First-principles data

crystal	symmetry	case	theory	result
monoclinic lithium sulfate(001) surface	-	d$_{slab}$ = 8.0 Å	HSE06@PBE	electron affinity χ 0.93 eV
Hf$_5$ZrCN$_5$	P1, #1	oxygen on the carbon site, site fraction 1/4	PBEsol	cell length a 3.201 angstrom; cell length b 5.541 angstrom; cell length c 8.474 angstrom; mean distance between the dopant and its 6 nearest neighbours 2.341 angstrom; volume change per atom -0.246 %